{"compound": "In3Ge2Bi2", "space_group": "C2/m", "method": "HSE12s", "lowest optical phonon at the zone centre (negative if imaginary) [cm⁻¹]": 25.62}
{"compound": "Ba2Sr3Pd", "space_group": "Immm, orthorhombic", "system": "-1.6% (001) biaxial strain", "method": "HSE06", "lowest optical phonon at the zone centre (negative if imaginary) [cm⁻¹]": 31.27}
{"compound": "MgCd3Zn2Se6", "space_group": "P3m1, trigonal", "system": "+1.6% (11-20) biaxial strain", "method": "r2SCAN", "lowest optical phonon at the zone centre (negative if imaginary) [cm⁻¹]": 23.44}
{"compound": "Rb2InLaI6", "space_group": "R3, rhombohedral", "system": "pressure: 1 GPa", "method": "PBEsol", "lowest optical phonon at the zone centre (negative if imaginary) [cm⁻¹]": 25.79}
{"compound": "Ta2CrIr", "space_group": "P4/mmm, tetragonal", "system": "pressure: 8 GPa", "method": "r2SCAN", "lowest optical phonon at the zone centre (negative if imaginary) [cm⁻¹]": 115.5}
{"compound": "CuAu-ordered copper indium sulfide", "system": "+3% (100) biaxial strain", "method": "BEEF-vdW", "lowest optical phonon at the zone centre (negative if imaginary) [cm⁻¹]": 59.94}
{"compound": "Pt3Ga", "space_group": "Pm-3m, cubic", "system": "keeping the Pt3Sn lattice", "method": "PET-MAD-S 1.6 (machine-learned potential)", "lowest optical phonon at the zone centre (negative if imaginary) [cm⁻¹]": 50.49}
{"compound": "monoclinic gallium(III) sulfide", "method": "PBEsol", "lowest optical phonon at the zone centre (negative if imaginary) [cm⁻¹]": 67.86, "mean electronic relative permittivity": 6.292, "long-wavelength refractive index (mean over directions)": 2.508, "experiment": "Ga2S3 (γ, F-43m): electronic permittivity 5.8 (298 K, infrared reflectivity)"}
{"compound": "Nb3Si5As", "space_group": "C2, monoclinic", "method": "HSE06", "lowest optical phonon at the zone centre (negative if imaginary) [cm⁻¹]": 150.9}
{"compound": "Mg2CdSc6Zn3", "space_group": "Cmmm, orthorhombic", "method": "PET-OMat-S (machine-learned potential)", "lowest optical phonon at the zone centre (negative if imaginary) [cm⁻¹]": 69.73}
{"compound": "Ca4BiTe2Cl", "space_group": "I4/mmm, tetragonal", "method": "PBEsol", "lowest optical phonon at the zone centre (negative if imaginary) [cm⁻¹]": 34.69}
{"compound": "ilmenite magnesium titanate", "system": "+1% (11-20) biaxial strain", "method": "r2SCAN", "lowest optical phonon at the zone centre (negative if imaginary) [cm⁻¹]": 220.7, "mean electronic relative permittivity": 4.373, "long-wavelength refractive index (mean over directions)": 2.091, "experiment": "unstrained MgTiO3 (geikielite (hexagonal), R-3): refractive index 2.19 (mean index)"}